DFT results

Nb2Te3 (space group P21/m), neutral Te vacancy (3-fold site), 30-atom cell by r2SCAN → average outward movement of the atoms coordinating the defect site -0.038 Å, largest displacement magnitude among host-lattice atoms 0.202 Å
Mg4ScZn5 (space group P4/mmm), neutral Zn vacancy (site 2 of 3), 40-atom cell by r2SCAN → average outward movement of the atoms coordinating the defect site -0.077 Å, largest displacement magnitude among host-lattice atoms 0.221 Å
GeSi2 (space group #11), neutral Va(Ge) center (next to 2 Ge and 2 Si), 48-atom cell by PBEsol → average outward movement of the atoms coordinating the defect site -0.382 Å, largest displacement magnitude among host-lattice atoms 0.465 Å
MnRhCoZn (space group #216), neutral Co(Mn) center, 32-atom cell by r2SCAN → average outward movement of the atoms coordinating the defect site -0.079 Å, largest displacement magnitude among host-lattice atoms 0.091 Å
Sr2HgGe (space group #225), neutral Va(Sr) center, 32-atom cell by r2SCAN → average outward movement of the atoms coordinating the defect site -0.636 Å, largest displacement magnitude among host-lattice atoms 1.176 Å
CaIr2Sn2 (space group #129), neutral Ir(Sn) center (4-fold site), 30-atom cell by r2SCAN → average outward movement of the atoms coordinating the defect site -0.060 Å, largest displacement magnitude among host-lattice atoms 0.071 Å
Bi2Sb4SeTe8 (space group #156), neutral Sb(Te) center (site 3 of 8), 45-atom cell by r2SCAN+D3(BJ) → average outward movement of the atoms coordinating the defect site -0.076 Å, largest displacement magnitude among host-lattice atoms 0.103 Å
ordered In0.4Ga0.6As0.6Sb0.4 (space group #119), neutral Va(Ga) center (next to 4 Sb), 30-atom cell by r2SCAN → average outward movement of the atoms coordinating the defect site -0.314 Å, largest displacement magnitude among host-lattice atoms 0.316 Å
ordered Cd0.125Zn0.875O (space group #156), neutral Va(Zn) center (site 3 of 7), 48-atom cell by r2SCAN → average outward movement of the atoms coordinating the defect site 0.292 Å, largest displacement magnitude among host-lattice atoms 0.358 Å
Ti3Co4Cu (space group #166), neutral Va(Co) center (next to 6 Co, 1 Cu and 7 Ti), 32-atom cell by r2SCAN → average outward movement of the atoms coordinating the defect site -0.020 Å, largest displacement magnitude among host-lattice atoms 0.115 Å
La3Cu3Al (space group #11), neutral Va(La) center (15-fold site), 28-atom cell by r2SCAN → average outward movement of the atoms coordinating the defect site -0.054 Å, largest displacement magnitude among host-lattice atoms 0.661 Å
GeSi4C2 (space group Cm), neutral Si vacancy (site 1 of 8), 42-atom cell by r2SCAN (remark: doubtful: the result may have an error that comes from the set-up or the analysis) → average outward movement of the atoms coordinating the defect site 0.071 Å
Cd7HgS8 (space group P3m1), neutral Hg-on-Cd antisite (site 7 of 7), 48-atom cell by r2SCAN → average outward movement of the atoms coordinating the defect site 0.021 Å, largest displacement magnitude among host-lattice atoms 0.032 Å
CsHF (space group C2/m), neutral Cs vacancy, 24-atom cell by PBEsol → average outward movement of the atoms coordinating the defect site 0.393 Å, largest displacement magnitude among host-lattice atoms 1.139 Å
TaW3SSe7 (space group P3m1), neutral Ta-on-W antisite (site 1 of 3), 36-atom cell by r2SCAN+rVV10 → average outward movement of the atoms coordinating the defect site 0.031 Å, largest displacement magnitude among host-lattice atoms 0.036 Å
La2MnAu3Ge4 (space group P-4m2), neutral Ge-on-Au antisite (4-fold site), 30-atom cell by r2SCAN → average outward movement of the atoms coordinating the defect site 0.003 Å, largest displacement magnitude among host-lattice atoms 0.045 Å
Pb4Sn3S7 (space group Cm), neutral Sn-on-Pb antisite (site 3 of 4), 42-atom cell by r2SCAN → average outward movement of the atoms coordinating the defect site -0.050 Å, largest displacement magnitude among host-lattice atoms 0.051 Å
ordered Sc1.5Al1.5NO3 (space group #12), neutral Va(Sc) center (6-fold site), 28-atom cell by HSE06 → average outward movement of the atoms coordinating the defect site 0.092 Å, largest displacement magnitude among host-lattice atoms 0.151 Å
PdMoP2 (space group P63/mmc), neutral P-on-Pd antisite, 32-atom cell by r2SCAN → average outward movement of the atoms coordinating the defect site -0.039 Å, largest displacement magnitude among host-lattice atoms 0.065 Å
LiScRhSb (space group F-43m), neutral Rh-on-Li antisite, 64-atom cell by r2SCAN → average outward movement of the atoms coordinating the defect site 0.000 Å, largest displacement magnitude among host-lattice atoms 0.029 Å
Ca2Ir3Si (space group #166), neutral Va(Ca) center, 24-atom cell by r2SCAN → average outward movement of the atoms coordinating the defect site -0.032 Å, largest displacement magnitude among host-lattice atoms 0.449 Å
In4PAs2Sb (space group I-4), neutral As-on-Sb antisite, 32-atom cell by r2SCAN → average outward movement of the atoms coordinating the defect site -0.123 Å, largest displacement magnitude among host-lattice atoms 0.124 Å
W3Mo4 (space group #139), neutral Va(W) center (next to 4 Mo and 4 W), 35-atom cell by r2SCAN → average outward movement of the atoms coordinating the defect site -0.021 Å, largest displacement magnitude among host-lattice atoms 0.025 Å
Sr4HfO6 (space group #167), neutral Va(Sr) center (6-fold site), 44-atom cell by r2SCAN → average outward movement of the atoms coordinating the defect site 0.116 Å, largest displacement magnitude among host-lattice atoms 0.257 Å
Be2Cd2Zn3S7 (space group #8), neutral Va(Be) center (site 1 of 2), 42-atom cell by r2SCAN → average outward movement of the atoms coordinating the defect site 0.145 Å, largest displacement magnitude among host-lattice atoms 0.196 Å
Cs2BeO2 (space group C2/m), neutral O vacancy (next to 2 Be), 30-atom cell by r2SCAN → average outward movement of the atoms coordinating the defect site 0.244 Å, largest displacement magnitude among host-lattice atoms 0.340 Å
PdIn (space group #12), neutral Pd(In) center (next to 5 In and 6 Pd), 30-atom cell by r2SCAN → average outward movement of the atoms coordinating the defect site -0.037 Å, largest displacement magnitude among host-lattice atoms 0.183 Å
Ti8C5O3 (space group #166), neutral Va(Ti) center (next to 4 C and 2 O), 32-atom cell by r2SCAN → average outward movement of the atoms coordinating the defect site 0.079 Å, largest displacement magnitude among host-lattice atoms 0.116 Å
In3GaAl3As7 (space group #44), neutral Va(Al) center (site 3 of 3), 28-atom cell by PBEsol → average outward movement of the atoms coordinating the defect site -0.355 Å, largest displacement magnitude among host-lattice atoms 0.402 Å
ordered Sn6Ge0.5Si0.5O8 (space group #156), neutral Va(Sn) center (site 1 of 4), 30-atom cell by r2SCAN → average outward movement of the atoms coordinating the defect site 0.026 Å, largest displacement magnitude among host-lattice atoms 0.588 Å
WMoSi4C6 (space group P3m1), neutral C vacancy (site 5 of 6), 48-atom cell by r2SCAN → average outward movement of the atoms coordinating the defect site -0.167 Å, largest displacement magnitude among host-lattice atoms 0.414 Å
Sn2Si9C (space group #156), neutral Va(Sn) center (next to 4 Si), 36-atom cell by r2SCAN → average outward movement of the atoms coordinating the defect site -0.479 Å, largest displacement magnitude among host-lattice atoms 0.575 Å